{"formula": "TlInTeO6", "sg": "P321, No. 150", "xc": "HSE06 hybrid DFT", "calculated band gap [eV]": 2.14}
{"formula": "Co2Sn13", "sg": "P-1, No. 2", "xc": "r2SCAN meta-GGA", "bulk modulus [GPa]": 54}
{"formula": "BaIrAs2 (10-1) surface", "sg": "P2_1/m, No. 11", "xc": "r2SCAN meta-GGA", "work function [eV]": 3.86}
{"formula": "Ba2(BO3)I", "sg": "P-3m1, No. 164", "xc": "r2SCAN+rVV10", "bulk modulus [GPa]": 41}
{"formula": "Ag32O16N16SeS7", "sg": "P1", "xc": "r2SCANh", "calculated band gap with spin-orbit coupling [eV]": 1.67, "density [g/cm³]": 6.44, "energy above competing phases [meV/atom]": 441}
{"formula": "Lu2(CN2)3", "sg": "C2/m, No. 12", "xc": "r2SCAN meta-GGA", "formation energy [eV per atom]": -0.91}
{"formula": "BaSn2O5", "sg": "C2/c, No. 15", "xc": "HSE06 hybrid DFT", "calculated band gap [eV]": 3.14}
{"formula": "Cr2Ti2O7", "sg": "Pc, No. 7", "xc": "r2SCAN+U", "net magnetic moment [μB per atom]": 0.14}
{"formula": "Na2Zn2TeO6", "sg": "C222_1, No. 20", "xc": "r2SCAN meta-GGA", "bulk modulus [GPa]": 88}
{"formula": "HgAl4", "sg": "R-3m, No. 166", "xc": "r2SCAN meta-GGA", "net magnetic moment [μB per atom]": 0.00}
{"formula": "Be2TeSe", "sg": "Pna2_1, No. 33", "case": "carriers: holes", "xc": "HSE06 with spin-orbit coupling where it matters, averaged at 300 K, over all directions", "mean hole mass in HSE06 [mₑ]": 0.51}
{"formula": "Cs2Te2", "sg": "Cmce, No. 64", "xc": "r2SCAN+rVV10", "shear modulus [GPa]": 7, "Young's modulus [GPa]": 18}